Calculated properties

ωB97M-V//r²SCAN+rVV10 gives HF adsorbed on hydroxylated β-Ga2O3(010) with 5.8 terminal OH and 5.8 bridging OH per nm² (coverage 0.73 per nm², reacted: split into F (on Ga) and OH2 (with OH from the surface, unbound), 1 F-H bond opened) (remark: not checked against measurements; other products may be lower) a reactive adsorption energy E_ads vs. gas-phase adsorbate (more negative = stronger binding) of -1.18 eV.

r²SCAN with semicore states gives a Zn atom (bonded to 4 O at 1.85 to 2.08 Å) in InGaZnO4 quenched into the amorphous state at 3 K ps⁻¹ (pristine structure from quench run 7) (remark: such values missed their lab check; a learned potential made the glass) a ⁶⁷Zn C_Q of -31.8 MHz.

r²SCAN+rVV10 predicts that a surface Rh atom (bonded to H and 9 Rh; level with the adsorbate-free surface's top heavy atom; one of 7 alike) beside the adsorbed product of the step SiH3* → SiH2* + H* (earlier: SiH4 dissociates at its bond to H) on pristine Rh(111) (adsorption density 1.01 nm⁻²) (remark: two H had left the Si atom beforehand, which the equation doesn't show; the product may have lower forms) has a bond length d(Rh-H) of 1.86 Å, a shortest Rh–Rh bond length of 2.61 Å and a max. Rh-Rh bond distance of 2.73 Å.

B2GP-PLYP-D3(BJ)//ωB97X-D3(BJ) gives gaseous Co(NMe2)⁺ (quartet, cation of: (dimethylamido)cobalt) (remark: the doublet is spin-contaminated, so the true gap may differ much) a ΔE_elec (doublet − quartet) of 0.29 eV.

harmonic transition-state theory on rev-vdW-DF2 gives the conversion of adsorbed CH2 and adsorbed oxygen into adsorbed CH and adsorbed OH on Ir(211) (remark: this method missed its lab check on barriers) a common logarithm of the rate constant of the forward reaction in s⁻¹ per site, at 200 °C and unit coverages of -3.1, a common logarithm of the rate constant of the forward reaction in s⁻¹ per site, at 300 °C and unit coverages of -0.4, a common logarithm of the rate constant of the forward reaction in s⁻¹ per site, at 400 °C and unit coverages of 1.6 and a log10(k_rev/s⁻¹) at 300 °C, per site at unit coverages of -1.0.

r2SCAN meta-GGA predicts that an O atom (bonded to 3 Ga and 1 Zn; 3.35 Å from the defect) at interstitial H (charge -1; as a hydroxyl; nearest metals Ga at 2.3 Å, Ga at 2.4 Å, Ga at 2.4 Å, Ga at 2.9 Å and Ga at 3.0 Å) in amorphous oxide of Ga and Zn in the atomic ratio 5:1 (remark: such values missed their lab check; a learned potential made the glass; metals trap two of the electrons, and in HSE06 such forms are almost never as stable as charge +1) has a nuclear quadrupole coupling constant C_Q of ¹⁷O of 4.58 MHz and an EFG asymmetry parameter η of 0.66.

B2GP-PLYP-D3(BJ)//ωB97X-D3(BJ) predicts that the CO⁺ + RuH(CO) + 2e⁻ fragmentation channel of gas-phase RuH(CO)2 under electron impact (remark: not checked against measurements) has a thermochemical threshold at 0 K of 15.74 eV.

r²SCAN+rVV10//rev-vdW-DF2 predicts that CHCHCHCHCHCHCHC* dissociation into CHCHCHCH* and CHCHCHC* on the Al-terminated θ-CuAl2(001) surface (remark: not checked against measurements) has a ΔE of reaction with adsorbates at infinite separation of 0.35 eV.

rev-vdW-DF2 gives CH3CCH adsorbed at the Ru/Si-terminated (110) face of CsCl-type RuSi a d(C_ads–Si_surf), shortest of 1.89 Å, a d(C_ads–Ru_surf), shortest of 2.07 Å, a C–H bond length in the adsorbate of 1.10 Å and a longest C-C bond length in the adsorbate of 1.50 Å.

r2SCAN meta-GGA gives Ga substituting for Hf near the a-HfO2/a-InGaZn4O7 interface (at a depth of 6.1 Å in amorphous HfO2 from interface 1, 7-fold coordinated by O) (remark: one site in one model; includes a wider rearrangement of the stack; the same calculation in HSE06 missed its lab check) an E(+1/-1) − E_V, with E_V of amorphous InGaZn4O7 of 0.70 eV.

a collision-limit estimate on PBE0-D3(BJ) predicts that the gas-phase reaction ScCl3(OMe2) → ScCl3 + Me2O (remark: not checked against measurements) has a log10 k_∞ (s⁻¹), upper bound, 200 °C of 2.2, a log10 k_∞ (s⁻¹), upper bound, 300 °C of 4.9 and a log10 k_∞ (s⁻¹), upper bound, 400 °C of 6.7.

r²SCAN+rVV10 gives a (001)-oriented ferroelectric BaTiO3 film (P4mm) sandwiched between short-circuited cobalt-terminated CoAl(001) electrodes (abrupt interfaces, CsCl-type CoAl strained to match a single-domain, BaO-terminated film of 17 cation planes) (remark: not checked against measurements; carriers spilled into the film in r2SCAN+rVV10, so barriers and fields reflect a pinned band edge, not the interface) an out-of-plane polarization of the mid-film structure, evaluated at zero field of 25.9 μC/cm².